When triclinic (NH4)2Mo4O13 is calculated with r2SCAN+rVV10, the N 2p orbital occupancy per atom is 4.2, the nitrogen 2p band centre (filled states only, valence band top at zero) is -6.51 eV, the H 1s orbital occupancy per atom is 0.4, the hydrogen 1s band centre (filled states only, valence band top at zero) is -6.56 eV, the Mo 4d orbital occupancy per atom is 3.4 and the molybdenum 4d band centre (filled states only, valence band top at zero) is -3.61 eV. When ScMn6As4 (space group P-6m2, no. 187) is calculated with r²SCAN, the As 4p orbital occupancy per atom is 4.2 and the occupied As 4p band center relative to the Fermi level is -4.23 eV. When WFePd4 (space group P4/mmm, no. 123) is calculated with r²SCAN, the W 5d orbital occupancy per atom is 4.8, the occupied W 5d band center relative to the Fermi level is -3.03 eV, the Fe 3d orbital occupancy per atom is 6.5, the occupied Fe 3d band center relative to the Fermi level is -3.53 eV, the Pd 4d orbital occupancy per atom is 9.3 and the occupied Pd 4d band center relative to the Fermi level is -3.29 eV. When Sr2Au3Zn5 (space group P-4m2) is calculated with r²SCAN, the Au 5d orbital occupancy per atom is 9.8, the occupied Au 5d band center relative to the Fermi level is -4.67 eV, the Zn 3d orbital occupancy per atom is 10 and the occupied Zn 3d band center relative to the Fermi level is -7.41 eV. When Al3Sn(BO3)4 (space group R32, no. 155) is calculated with r²SCAN, the Al 3p orbital occupancy per atom is 0.7, the aluminum 3p band centre (filled states only, valence band top at zero) is -6.64 eV, the Sn 5s orbital occupancy per atom is 1.4, the tin 5s band centre (filled states only, valence band top at zero) is -5.36 eV, the Sn 5p orbital occupancy per atom is 0.9 and the tin 5p band centre (filled states only, valence band top at zero) is -5.83 eV. When C4H8ErNO8 (space group P21, no. 4) is calculated with r2SCAN+rVV10, the N 2p orbital occupancy per atom is 4.2, the nitrogen 2p band centre (filled states only, valence band top at zero) is -7.15 eV, the H 1s orbital occupancy per atom is 0.6, the hydrogen 1s band centre (filled states only, valence band top at zero) is -6.09 eV, the Er 5d orbital occupancy per atom is 1.2 and the erbium 5d band centre (filled states only, valence band top at zero) is -4.01 eV. When Ag2GaSnTe4 (space group Fmm2) is calculated with r2SCAN+rVV10, the Ag 4d orbital occupancy per atom is 9.9, the occupied Ag 4d band center relative to the Fermi level is -4.33 eV, the Ga 4s orbital occupancy per atom is 1.2, the occupied Ga 4s band center relative to the Fermi level is -7.63 eV, the Ga 4p orbital occupancy per atom is 1.9 and the Sn 5s orbital occupancy per atom is 1.7. We ran r²SCAN on PbGdF5 (space group C2/c, no. 15) and found that its Pb 6s orbital occupancy per atom is 1.9, its lead 6s band centre (filled states only, valence band top at zero) is -4.04 eV, its Pb 6p orbital occupancy per atom is 0.6, its lead 6p band centre (filled states only, valence band top at zero) is -3.04 eV, its Gd 5d orbital occupancy per atom is 1.0 and its gadolinium 5d band centre (filled states only, valence band top at zero) is -2.99 eV.